Simulation summary

DFT (r2SCAN) predicts that Bi2Sn3Se6 (space group Cmcm) has a net spin moment of 0.0 Bohr magnetons per atom.

PET-MAD corrected by r²SCAN, by classical dynamics gives LaSrH5 (space group Cc, #9) (element: H, temperature: 600, vacancies: 2) a log₁₀ D*(H) (value or upper bound, 600 K, 2% H vacancies, MD with a DFT-corrected MLIP) of -5.10 cm²/s, a log H-ion conductivity (or upper bound) at 600 K with 2% H vacancies of 0.38 log₁₀ of S/cm and an activation energy for H diffusion with 2% H vacancies from MD with a DFT-corrected potential of 0.26 eV.

VASP (PBEsol with hybrid band edges) gives CuI doped with zinc (10^15 cm⁻³) and silver (10^19.5 cm⁻³) at a growth temperature of 300 °C and an anion share of 0.85 a log10 p (cm^-3) of 19.14, an acceptor binding energy of 0.150 eV and a log10 of the number of compensating elementary charges per cm³ of 17.58.

DFT-LDA predicts that Al13Ti5Hf2 (space group Pmmm, #47) (compare: mixture) has a DFT-LDA atomic volume of 15.66 Å3/atom and an energy of formation ΔEf (DFT-LDA) of -0.434 eV atom⁻¹.

r²SCAN+rVV10 predicts that MoTh2 (space group I4/mcm, #140) has a density of 11.83 g/cm3, an energy above the convex hull of competing phases of 228 meV/atom, a cohesive energy of 6.01 eV atom⁻¹ and an electronic density of states at the Fermi level N(EF) of 1.29 per eV per atom.

Our DFT code (PBEsol) gives HfO2: monoclinic HfO2 with 1 Al added, and 1 Hf and 2 O removed, in charge state +1, structure 4dd8bb a relative energy (starting structure = 0) of -0.13 eV.

DFT (r2SCAN) gives the (001) facet of ThOSe (space group P4/nmm, #129) an ionization potential of 6.3 eV.

DFT (PBE) predicts that the (11-20) surface of Th2Sn (space group P63/mmc) has a workfunction of 3.4 eV.